{"formula": "Ti4VSi3", "sg": "I4/mcm, no. 140", "xc": "r2SCAN meta-GGA", "shear modulus [GPa]": 94, "Young's modulus [GPa]": 236}
{"formula": "spinel cobalt ferrite", "xc": "r2SCAN+U", "shear modulus [GPa]": 71, "Young's modulus [GPa]": 190}
{"formula": "ordered Mg0.75Zn0.25Te", "sg": "P-43m, no. 215", "xc": "r2SCAN+rVV10", "shear modulus [GPa]": 15, "Young's modulus [GPa]": 40}
{"formula": "SrBiVO5", "sg": "P-1, no. 2", "xc": "r2SCAN+rVV10", "shear modulus [GPa]": 28, "Young's modulus [GPa]": 69}
{"formula": "ZnIn2TeS3", "sg": "P3m1, no. 156", "xc": "r2SCAN+rVV10", "shear modulus [GPa]": 15, "Young's modulus [GPa]": 41}
{"formula": "HfGe16Si15S48", "sg": "P1, no. 1", "xc": "r2SCAN+D4", "shear modulus [GPa]": 12, "Young's modulus [GPa]": 30}
{"formula": "CrWO4", "sg": "Cmmm", "xc": "r2SCAN meta-GGA", "shear modulus [GPa]": 118, "Young's modulus [GPa]": 304}
{"formula": "Cu9Co3B8O24", "sg": "P1, no. 1", "xc": "r2SCAN+U", "shear modulus [GPa]": 44, "Young's modulus [GPa]": 115}
{"formula": "Pd8Se", "sg": "I4/mmm, no. 139", "xc": "r2SCAN meta-GGA", "shear modulus [GPa]": 22, "Young's modulus [GPa]": 64}
{"formula": "RbLi6TaO6", "sg": "R-3m, no. 166", "xc": "r2SCAN+rVV10", "shear modulus [GPa]": 64, "Young's modulus [GPa]": 161}
{"formula": "BaCuGa2", "sg": "Cmcm, no. 63", "xc": "r2SCAN+rVV10", "shear modulus [GPa]": 28, "Young's modulus [GPa]": 73}
{"formula": "Ag2HgGeTe4", "sg": "I-4", "xc": "r2SCAN+rVV10", "shear modulus [GPa]": 14, "Young's modulus [GPa]": 37}
{"formula": "CaCu2Al", "sg": "P63/mmc", "xc": "r2SCAN meta-GGA", "shear modulus [GPa]": 35, "Young's modulus [GPa]": 87}
{"formula": "FeCu3Al6", "sg": "P3m1, no. 156", "xc": "r2SCAN meta-GGA", "shear modulus [GPa]": 83, "Young's modulus [GPa]": 201}
{"formula": "ruarsite (RuAsS)", "xc": "r2SCAN+rVV10", "shear modulus [GPa]": 117, "Young's modulus [GPa]": 285}
{"formula": "La2MgO2Se2", "sg": "P-4m2, no. 115", "xc": "r2SCAN meta-GGA", "shear modulus [GPa]": 38, "Young's modulus [GPa]": 95}
{"formula": "aluminum sulfide (Al2S3)", "sg": "R-3m, no. 166", "xc": "r2SCAN+D4", "shear modulus [GPa]": 26, "Young's modulus [GPa]": 66}
{"formula": "ScAu2In", "sg": "Fm-3m, no. 225", "xc": "r2SCAN meta-GGA", "shear modulus [GPa]": 25, "Young's modulus [GPa]": 71}
{"formula": "MgRhO3", "sg": "P21/m, no. 11", "xc": "r2SCAN meta-GGA", "shear modulus [GPa]": 41, "Young's modulus [GPa]": 116}
{"formula": "Ag13Zn2", "sg": "P-1, no. 2", "xc": "r2SCAN+rVV10", "shear modulus [GPa]": 23, "Young's modulus [GPa]": 63}
{"formula": "titanium diantimonide (TiSb2)", "sg": "I4/mcm, no. 140", "xc": "r2SCAN meta-GGA", "shear modulus [GPa]": 55, "Young's modulus [GPa]": 137}
{"formula": "TaRu5Si4", "sg": "P4/mmm", "xc": "r2SCAN meta-GGA", "shear modulus [GPa]": 98, "Young's modulus [GPa]": 264}
{"formula": "Zr3Mn2Ga6", "sg": "Pmmn", "xc": "r2SCAN meta-GGA", "shear modulus [GPa]": 73, "Young's modulus [GPa]": 177}
{"formula": "Ni8Rh15ZrO32", "sg": "P1, no. 1", "xc": "r2SCAN+U", "shear modulus [GPa]": 44, "Young's modulus [GPa]": 122}